DFT results

Cd2ZnHg5S6Se2 (P1) was studied in GGA-PBEsol, where its energy of mixing ΔE_mix (reference states: CdZn₃S₃Se and CdHg₃S₃Se, both in space group Cm) equals 6.732 meV per atom.